Computed values

* NaAc(TeO3)2 in C2/c: DFT (r2SCAN) formation energy from the elements -1.96 eV per atom
* ZrTiAuN in Cmcm, no. 63: DFT (r2SCAN) formation energy from the elements -1.34 eV per atom
* Rb₃PuO₄(OH)₂·H₂O in P2₁/c, no. 14: DFT (r2SCAN) formation energy from the elements -1.81 eV per atom
* Co₆ZnP₄ in P-6m2, no. 187: DFT (r2SCAN) formation energy from the elements -0.41 eV per atom
* CaScCu₂ in P4/mmm, no. 123: DFT (r2SCAN) formation energy from the elements -0.14 eV per atom
* Ca3Cu4Sn4 in C2/m: DFT (r2SCAN) formation energy from the elements -0.38 eV per atom
* KAgTeBr6 in P312: r2SCAN+rVV10 formation energy from the elements -0.74 eV per atom
* HfPdAg in C2/m, no. 12: DFT (r2SCAN) formation energy from the elements -0.49 eV per atom
* PtSO4 in C2/c: DFT (r2SCAN) formation energy from the elements -0.96 eV per atom
* CuMg(SeO₄)₂ in P2₁/c, no. 14: r2SCAN+U formation energy from the elements -1.24 eV per atom
* PuBr₅Cl in Cm, no. 8: r2SCAN+rVV10 formation energy from the elements -1.10 eV per atom
* Ca₂YbCu₂O₄Cl₂ in I4/mmm, no. 139: DFT (r2SCAN) formation energy from the elements -2.28 eV per atom